Calculated properties

[DFT-r2SCAN] AgPt2Mg (No. 139): interband ε2 averaged over 800–2500 nm = 22
[DFT-r2SCAN] InLa3Ge2 (No. 71): interband ε2 averaged over 800–2500 nm = 29
[DFT-r2SCAN] Al2InPdSc4 (No. 166): interband ε2 averaged over 800–2500 nm = 27
[DFT-r2SCAN] LaNiSb2 (I4/mmm): interband ε2 averaged over 800–2500 nm = 29